Simulation summary

BaSiO3 (P212121) by GGA-PBEsol → E_onset (α = 10 μm⁻¹) 6.001 eV, R at 589 nm 8.446 %, refractive index n (λ = 589 nm) 1.819, k (589 nm) 0.000, refractive index n (λ = 193 nm) 2.382, k (193 nm) 0.351; vs measured: refractive index 1.67